{"formula": "otherwise H-covered Si(001) with a (2×1) reconstruction", "case": "reaction GeH3* + H* → GeH2* + H2(g) (elimination from an adsorbed fragment; the group's H leaves with the other site's H, and its Ge atom bonds to that site) at the two atoms of one dimer (Si-GeH3 and Si-H), lateral cell area of 2.36 nm²", "xc": "transition-state theory on HSE06-D3(BJ)//r2SCAN+rVV10", "remark": "not checked against measurements; a lower path may exist; the saddle may be that of another motion", "lg(k/s⁻¹) at 400 °C": -5.8, "lg(k/s⁻¹) at 600 °C": -0.9, "lg(k/s⁻¹) at 800 °C": 2.1, "lg(k/s⁻¹) at 1000 °C": 4.2}
{"formula": "hydroxylated low-cristobalite SiO2(101) with 4.9 non-geminal silanols per nm²", "case": "etch step (*O)2(*S)SiF + HF(g) + H2O(g) → (*O)(*S)SiF2 + *OH + H2O(g) (HF breaking the Si-O back bond, with H2O as the proton's relay; S in place of one of the site's O neighbours), A = 1.63 nm² per surface cell", "xc": "transition-state theory on rev-vdW-DF2//r2SCAN+rVV10", "remark": "r2SCAN+rVV10 missed its lab check on barriers; the products lie above the transition state", "log10 of the first-order rate constant in s⁻¹ for reaction of the adsorbed reactant at 25 °C": -8.7, "log10 of the first-order rate constant in s⁻¹ for reaction of the adsorbed reactant at 250 °C": -0.1, "log10 of the first-order rate constant in s⁻¹ for reaction of the adsorbed reactant at 600 °C": 4.5}